DFT results

Q³ α-cristobalite SiO2(101) surface (4.9 SiOH nm⁻²), band of the bend of OH bonded to Hf (mixed with the motion of the slab's own bonds; torsion of OH bonded to Si; one mode per cell) at the reacting site before the step Hf-O-H* + ZnEt2 → Hf-O-ZnEt* + C2H6 (earlier: HfCl4 binds at O-H and loses Cl as HCl, then H2O replaces the grafted group's Cl with OH, releasing HCl (three times)), 1.6 nm² supercell; DFT (PBEsol) (remark: not checked against measurements; less sure, as it couples to atoms that were held); absolute IR intensity A per cell (E-field perpendicular to the surface) 0.7 km/mol
bare (0001)-oriented Ru, band of the C-C stretch of CH bonded to two C and two Ru (mixed with the bend of CH bonded to two C and Ru; the higher in wavenumber of 2 such; one mode per cell) at the reacting site after the step RuCp2 → C10H9Ru* + H* (RuCp2 dissociates at a C-H bond of a ring), 1.0 nm² supercell; r²SCAN+rVV10 (remark: not checked against measurements; the product may have lower forms); absolute IR intensity A per cell (E-field perpendicular to the surface) 0.1 km/mol
amorphous InGaZnO4 with 6.9 OH/nm², band of the O-H stretch of hydrogen-bonded OH bonded to Ga and In (the higher in wavenumber of 2 such; one mode per cell) at the reacting site after the step O-H* + WF6 → O-WF5* + HF, 1.2 nm² supercell; DFT (PBEsol) (remark: not checked against measurements; one small patch, and a learned potential made the glass; the product may have lower forms); absolute IR intensity A per cell (E-field perpendicular to the surface) 29 km/mol
β-Si3N4(0001) (OH: 6.0 nm⁻², NH: 6.0 nm⁻²), band of the umbrella of CH3 bonded to Si (3 modes per cell) at the reacting site after the step O-H* + SiMe3(NMe2) → O-SiMe3* + HNMe2, 1.5 nm² supercell; DFT (PBEsol) (remark: not checked against measurements; the product may have lower forms); absolute IR intensity A per cell (E-field perpendicular to the surface) 15 km/mol